With SevenNet-l3i5 (machine-learned potential), we obtain for Mo2TiHfSi8 (Pm) ((100) plane strained biaxially by +0.8%) a ΔE vs. the undeformed cell of 0.802 meV/atom and a mean in-plane stress (negative in compression) of 1.086 GPa.